Within DFT (r2SCAN), TiC (Fm-3m) (in the HfC lattice) is found to have a density of states within about 0.2 eV of the Fermi level of 0.146 states/eV per atom. Within vdW-DF-cx, TiSnS3Se (P3m1) (remark: doubtful: the gap is so narrow that the bands may be crossed or inverted) is found to have a calculated band gap of 0.1 eV.